Simulation summary

[RPBE//rev-vdW-DF2] CHCO(a) → CH(a) + CO(a) on the ruthenium (0001) surface: activation barrier from the adsorbed reactant = 0.26 eV
[r2SCAN+rVV10//rev-vdW-DF2] reaction Si2H6* → 2 SiH3* on Si-terminated CoSi2(111) precovered with 1.8 PF3 per nm², cell cross-section 1.12 nm^2 (remark: the same calculation in rev-vdW-DF2 missed its lab check on clean surfaces' barriers): activation barrier from the adsorbed reactant = 0.78 eV, reverse activation barrier from the separately adsorbed products = 2.51 eV, energy of the transition state relative to the gas-phase reactant = 0.37 eV, energy of the transition state less that on the clean surface, both relative to the gas = -0.01 eV
[r2SCAN+rVV10//rev-vdW-DF2] O2 dissociation (O2* → 2 O*) on Ir(111) with 1.9 preadsorbed acac ligands per nm², 1.61 nm² cell, acac: acetylacetonate (remark: the same calculation in rev-vdW-DF2 missed its lab check on clean surfaces' barriers; an adsorbed state may be short-lived; the barrier may be too high, as the path starts above the reactants' lowest state): activation barrier from the adsorbed reactant = 0.49 eV
[RPBE//rev-vdW-DF2] dissociation of adsorbed CH3CH(CH3)OH into adsorbed CH3CH(CH2)OH and H on Ni(111): activation barrier from the adsorbed reactant = 1.09 eV, energy of the transition state relative to the gas-phase reactant = 1.18 eV